DFT results

Formula; Space group; System; Theory; Separation of the silicon–carbon neighbours most extended by the load at 0% applied tensile strain [angstrom]; Separation of the silicon–carbon neighbours most extended by the load at 1% applied tensile strain [angstrom]; Separation of the silicon–carbon neighbours most extended by the load at 2.5% applied tensile strain [angstrom]; Separation of the silicon–carbon neighbours most extended by the load at 5% applied tensile strain [angstrom]; Separation of the silicon–carbon neighbours most extended by the load at 7.5% applied tensile strain [angstrom]; Separation of the silicon–carbon neighbours most extended by the load at 10% applied tensile strain [angstrom]
SiC; P63mc; polytype 6H, tensile axis [2-1-10], other σ_ij = 0; r2SCAN; 1.886; 1.894; 1.907; 1.930; 1.955; 1.981